When Ti2Zr4BSb2 in Amm2 (+2% (100) biaxial strain, out-of-plane dimension fixed) is calculated with r2SCAN, the density of states within about 0.2 eV of the Fermi level is 0.383 states/eV per atom, the energy relative to the unstrained cell is 13.96 meV/atom and the mean in-plane stress, positive in tension is 5.527 GPa.

We ran SG4 on ordered Hf0.8Ti0.2S0.2Se1.8 in P3m1 (remark: doubtful: the gap is so narrow that the bands may be crossed or inverted) and found that its calculated smallest direct gap is 0.102 eV.

When H4MnSb3NS6 in R3 is calculated with HSE06, the volume is 20.3 Å³ per atom.

When Sn6AgPd in R-3 is calculated with BLYP, the density of states within about 0.2 eV of the Fermi level is 0.457 states/eV per atom.